PdPS (palladium phosphide sulfide) (P2₁3) was studied in DFT (r2SCAN), where its density of states within about 0.4 eV of the Fermi level equals 0.437 states/eV per atom.
The (11-20) surface of BaBi2O6 (P-31m) (8.4 Å film) was studied in DFT-PBEsol, where its electron affinity equals 5.9 eV.
Within SevenNet-l3i5 (machine-learned potential), a V(As)⁰ center (site 1 of 3) in Ga₃PAs₂ (C222) (24-site supercell, all Δμ = 0 relative to the elemental phases) is found to have a defect formation energy of 2.6 eV.
Within DFT (r2SCAN), the (112̄0) facet of TaNb₂VC₂ (P3m1) (thickness t = 7.7 Å) is found to have a surface energy of 3.3 J/m².
Within DFT (r2SCAN), the (10-11) surface of YCr6Ge6 (P6/mmm) (3.9 Å film) is found to have a work function of 4.7 eV.
Within rev-vdW-DF2, the (112̄0) facet of RuIr (P6̄m2) (thickness t = 6.8 Å) (remark: doubtful: it includes the strain energy of another functional's geometry) is found to have a surface energy of 3.7 J/m².
Zr₃NbSe₈ (R3̄m) was studied in TM (remark: doubtful: it includes the strain energy of another functional's geometry), where its energy of formation equals -1.2 eV per atom.
Within DFT (r2SCAN), the (010) facet of CaAg₂ZnF₈ (C2/m) (thickness t = 6.9 Å) is found to have a mean distance to the nearest neighbour of 2.049 Å, a distance between the film's outermost nuclei of 6.153 Å and a shortest distance between two atoms of 1.938 Å.
Within DFT (r2SCAN), a neutral La vacancy (site 3 of 3) in Ca3La5Se8 (R-3m) (32-atom cell) is found to have a density of states within about 0.4 eV of the Fermi level of 0.393 states/eV per atom.
An Y(Sr) center in Sr₂CaAl₉ (R3̄m) (1-in-8 replacement) was studied in r²SCAN+SOC, where its substitution energy equals -0.6 eV.
A Sb(P) center (3-fold site) in In₃B₂P₂As₃ (Cm) (1-in-6 replacement) was studied in hybrid DFT (HSE06), where its density of states within about 0.4 eV of the Fermi level equals 0.012 states/eV per atom.
An Au(Ni)⁰ center in ScNi₂Au (P4/mmm) (32-site supercell, all Δμ = 0 relative to the elemental phases) was studied in DFT-PBEsol, where its defect formation energy equals 0.6 eV.
Within DFT (LDA), an In(Zr) center in ZrSi₂ (zirconium disilicide) (C2/c) (1-in-10 replacement) (remark: doubtful: it includes the strain energy of another functional's geometry) is found to have a substitution energy of 5.2 eV.
A Se(Sn)⁰ center in a sheet of Sn₂TeSe₆ (27 atoms per supercell) was studied in hybrid DFT (HSE06), where its theoretical widest gap near the Fermi level equals 1.165 eV and its theoretical gap between filled and empty levels equals 1.165 eV.
La₂Rh₄AgSb₃ (P4̄m2) was studied in r²SCAN+SOC (remark: doubtful: the average over energy may be far from the value at the Fermi level itself, and can even change the other way), where its density of states within about 0.4 eV of the Fermi level equals 0.572 states/eV per atom.
Within TM, a nanosheet of LiScI₄ (C2/m) (1-layer) is found to have an ionization potential of 6.2 eV.
The (110) facet of TiVCrMn (F4̄3m) (thickness t = 4.1 Å) was studied in r²SCAN-L, where its density of states within about 0.2 eV of the Fermi level equals 1.531 states/eV per atom.
The (100) facet of Au₃Sn₄ (C2/m) (thickness t = 3.8 Å) was studied in WC, where its work function equals 4.4 eV.
Within BEEF-vdW, a (110) slab of Pt₃Ag₇ (approx. thickness: 9 Å, orientation: {111} (parent cubic basis), substitution: Hg for outermost Ag) is found to have a work function of 4.8 eV.
The (101) facet of Hf₅Fe₄Zn (P4/mmm) (thickness t = 12.2 Å) was studied in DFT-PBEsol, where its surface energy equals 2.8 J/m².
A V(Al)⁰ center (site 1 of 7) in Al₇P₃As₄ (R3m) (56-site supercell, all Δμ = 0 relative to the elemental phases) was studied in PET-OMat-S (machine-learned potential), where its defect formation energy equals 3.9 eV.
Within BEEF-vdW, Zr₆CoAs₂ (P31m) is found to have a density of states within about 0.4 eV of the Fermi level of 0.874 states/eV per atom.
The (100) facet of Cs₂PdTe₂ (Immm) (thickness t = 8.1 Å) was studied in PET-OMAD-S (machine-learned potential), where its surface energy equals 0.5 J/m².
The (010) facet of MgCd₃S₂Te₂ (Cm) (thickness t = 10.9 Å) was studied in SCAN+rVV10, where its ionization potential equals 5.9 eV.